DFT results

At the r2SCAN ΔSCF level, a Ga atom (neighbours O at 1.88, 1.95, 1.99 and 1.99 Å; H at 1.68 Å; nearest metal Ga at 2.80 Å; 1.68 Å from the defect) at an O vacancy holding one H (charge -1; as H on metal; the missing O was bonded to 1 In, 1 Ga and 2 Zn; nearest metals Ga at 1.9 Å, In at 2.2 Å, Zn at 2.2 Å, Zn at 2.7 Å and Zn at 3.6 Å) in a-InGaZnO4 (cooling rate 270 K/ps) (remark: not checked against measurements; a learned potential made the glass; it may ionize in a larger cell; metals trap two of the electrons, and in HSE06 such forms are almost never as stable as charge +1; without the cell's charged background, about 0.2 eV higher per unit of positive charge) shows a Ga 2p core-level binding energy shift relative to the Ga average in the defect-free film of -0.13 eV.